Q: What does LAK on r²SCAN geometries give for an O atom (bonded to 1 In, 1 Ga and 1 Zn; to 1 In, 1 Ga and 2 Zn without the defect; 2.67 Å from the defect) at an O vacancy holding one H (charge -1; as H on metal; the missing O was bonded to 1 In, 1 Ga and 2 Zn; nearest metals Zn at 1.6 Å, Zn at 1.8 Å, Ga at 2.2 Å, In at 2.3 Å and Zn at 2.6 Å) in amorphous In-Ga-Zn oxide (In:Ga:Zn = 1:3:6) (remark: such values missed their lab check; a learned potential made the glass; it may ionize in a larger cell; metals trap two of the electrons, and in HSE06 such forms are almost never as stable as charge +1)?
A: The quadrupole coupling C_Q of ¹⁷O is -5.19 MHz.

Task: estimate the r²SCAN+rVV10 result for the band of the rock of CH3 bonded to Si (mixed with the antisymmetric Si-C stretch of CH3 bonded to Si; the 2nd highest in wavenumber of 3 such; 2 modes per cell) at the reacting site after the step N-H* + SiMe3(NMe2) → N-SiMe3* + HNMe2 on GaN(10-10) with all Ga on-top sites singly occupied by NH2 and all N on-top sites by H (1.0 nm² cell) (remark: the product may have lower forms).
Answer: harmonic wavenumber (intensity-weighted mean) 752 cm-1 and harmonic wavenumber with D in place of H 612 cm-1

Q: What does LAK ΔSCF on r²SCAN geometries give for a Ta atom (bonded to 4 O at 1.88 to 2.01 Å and 1 N at 2.15 Å; 2.3 Å into the amorphous Ta2O5 from the electrode's outer plane) in a stack of amorphous Ta2O5 capacitor with TiN(001) electrodes (remark: atoms' shifts narrowly missed their lab check; one small model of the interface; a final state screened by an electron from the metal, up to 1 eV under the poorly screened one; the oxide's binding energies are probably too high)?
A: The difference of the Ta 4f binding energy from that of gaseous TaF5 (the solid's counted from the Fermi level, and the gas's from the vacuum level) is -10.45 eV.

Q: What does r²SCAN+rVV10//rev-vdW-DF2 give for SiH3CH3 adsorbed on Si-terminated Mo3Si(110) precovered with 11.1 C per nm² (1.35 nm² cell) (remark: the layer has a lower arrangement that the search missed; may include a further rebuilding of the surface; a rough estimate, and no saddle)?
A: The energy to press the molecule through the layer, relative to the gas is -0.04 eV.

Task: estimate the rev-vdW-DF2 with HSE06 band edges result for Ni on Zn's site in Zn4SeS3 (P-43m) (an ordered alloy, with the pure elements as reservoirs) (remark: not checked against measurements).
Answer: formation energy with Fermi level in mid gap 1.79 eV and most stable charge with Fermi level in mid gap 0.00 e

Task: estimate the ωB97M-V/SMD//B3LYP-D4 with 12 explicit outer waters result for In(H2PO4)2(H2O)4+ + H2PO4- = In(H2PO4)3(H2O)3 + H2O (aqueous) (ligand, in any protonation state: phosphate) (remark: this method missed its lab check; the method's mean absolute error on like measurements is 2.5 log units).
Answer: log10 of the binding constant at 25 °C 0.5 and standard Gibbs energy of reaction at 25 °C -3.0 kJ/mol

Task: estimate the HSE06 on r²SCAN geometries result for an O atom (bonded to 2 In and 1 Zn; 2.31 Å from the defect) at an O vacancy holding one H (charge +1; as H on metal; the missing O was bonded to 2 In and 2 Zn; nearest metals Zn at 1.5 Å, In at 2.2 Å, In at 2.3 Å, Zn at 2.3 Å and Zn at 3.4 Å) in amorphous multicomponent oxide with In, Ga and Zn cations in a mole ratio of 3:1:1 (remark: such values missed their lab check; a learned potential made the glass).
Answer: quadrupole coupling C_Q of ¹⁷O 5.36 MHz

Task: estimate the LAK on r²SCAN geometries result for an In atom (with a share of the trapped electrons; neighbours O at 2.15, 2.24, 2.29 and 2.29 Å; nearest metal In at 2.88 Å; 2.81 Å from the defect) at interstitial H (charge -1; as a hydroxyl; nearest metals In at 2.5 Å, Ga at 2.7 Å, In at 2.8 Å, In at 2.8 Å and In at 3.1 Å) in amorphous indium gallium oxide with an atomic In:Ga ratio of 3:1 (remark: such values missed their lab check, which had only other elements; a learned potential made the glass; metals trap two of the electrons, and in HSE06 such forms are almost never as stable as charge +1).
Answer: quadrupole coupling C_Q of ¹¹⁵In -354 MHz and field-gradient asymmetry η 0.52

Task: estimate the HSE06 ΔSCF on r²SCAN+rVV10 geometries result for a surface C atom (bonded to 3 H, and to S of the adsorbate; 0.8 Å above the adsorbate-free surface's top heavy atom) beside reacted EtSH (split into C3H8S (with CH3 from the slab, with no bond to the surface) and H (on O)) on (101)-oriented α-cristobalite SiO2 with 4.9 × 10¹⁴ surface OCH3 groups/cm² (coverage 0.61 per nm²) (remark: its lab check passed, but had no case like this; other products may be lower).
Answer: core-level C 1s binding energy (from the vacuum level of the adsorbate-free surface, calibrated to one measured line) 290.16 eV

Q: What does PBEsol give for Pca2₁ ZrO2 with Si on 3.12% and Ti on 3.12% of the cation sites (stress-free, one quasi-random Zr30SiTiO64 cell, single domain, axis 1 the long one and 3 along the polarization as counted from fluorite) (remark: not checked against measurements; the polar phase is strongly distorted)?
A: The piezoelectric constant d31 is -0.8 pm/V, the piezoelectric constant d32 is -5.1 pm/V, the piezoelectric constant d15 is -3.4 pm/V and the piezoelectric constant d24 is 17.8 pm/V.

Q: What does r²SCAN with HSE06 band edges give for an As interstitial defect in ordered Ga0.75Al0.25P (No. 215) (an ordered alloy, in the growth that favours it most, with chemical potentials relative to the elements of 0 eV for As) (remark: a lower state may be missing; the guest may have taken a host atom's site; not checked against measurements)?
A: The formation energy with Fermi level at valence band top (charge +1) is 2.83 eV and the formation energy with Fermi level in mid gap is 3.98 eV.

Task: estimate the r²SCAN with semicore states result for a Zn atom (bonded to 4 O at 1.95 to 1.99 Å) in amorphous indium zinc oxide with an atomic In:Zn ratio of 1:2 (defect-free, quenched sample 4) (remark: such values missed their lab check; a learned potential made the glass).
Answer: quadrupole coupling C_Q of ⁶⁷Zn 8.1 MHz